Calculated properties

HfTi4Ir5 in P4/mmm by DFT-r2SCAN => bulk modulus 239 GPa
Ba2Tb2Cu2Ti2O11 in P4/mmm by r2SCAN+U => net moment without 4f moments 0.00 μB per formula unit
Rb4LiPa3S8 in R-3m by r2SCAN+rVV10 => volume 27 Å³/atom
TlTa(AsO4)2 in P-3m1 by DFT-r2SCAN => r2SCAN gap without the coupling 3.69 eV
BaAu2In2 in I4/mmm by DFT-r2SCAN => states at Fermi level with spin-orbit coupling 0.62 per eV per atom
Ba3La4O9 in R3 by DFT-r2SCAN => mean Bader basin volume (Ba) 27.0 Å³, mean Bader basin volume (La) 19.6 Å³, mean Bader basin volume (O) 17.4 Å³
C5H9CdClN2S3 in P-1 by r2SCAN+rVV10 => electrons per atom (filled shells, N 2p) 3.8, band centre from the valence band top (filled shells, N 2p) -3.21 eV, electrons per atom (filled shells, H 1s) 0.6, band centre from the valence band top (filled shells, H 1s) -5.52 eV, electrons per atom (filled shells, Cd 4d) 10, band centre from the valence band top (filled shells, Cd 4d) -7.01 eV
SrPrCuTe3 in Cmcm by r2SCAN+rVV10 shifted to the HSE06 gap (remark: 4f levels left out) => computed onset above band gap 0.51 eV, onset of direct absorption at 10 per μm 2.70 eV, direct absorption at 589 nm 4.6 per μm, efficiency of an ideal solar cell 0.5 μm thick by direct absorption 17.8 %
Mg2Ru2As in P4/mbm by DFT-r2SCAN => mean Bader charge (Mg) 1.57 e, mean Bader charge (Ru) -1.33 e, mean Bader charge (As) -0.49 e
pseudo-hollandite TlCr5Se8 by DFT-r2SCAN => sizes of spin moments (with spin-orbit coupling, Cr) 2.93 μB, net spin moment (with spin-orbit coupling) 15.00 μB per formula unit
Ag5Zn in R-3c by DFT-r2SCAN => plasma frequency 7.85 eV, rms Fermi velocity 12.3 ×10⁵ m/s, resistivity times mean free path 10.2 ×10⁻¹⁶ Ω m², lowest plasma frequency 7.76 eV, highest plasma frequency 8.02 eV, resistivity times mean free path along best axis 10.1 ×10⁻¹⁶ Ω m²
Sc2Pd3Si in P63/mmc by DFT-r2SCAN => width of hyperbolic range 0.00 eV, mean interband ε2 from 800 to 2500 nm 42
Ti8IrAl2 in Immm by DFT-r2SCAN => states at the Fermi level 0.77 per eV per atom
BaPdIn2Si in I4mm by DFT-HSE06 => computed band gap 0.0 eV
IrSnAs in P21/c by DFT-r2SCAN => volume 20 Å³/atom
VMoAs4 in Cm by DFT-r2SCAN => bulk modulus 135 GPa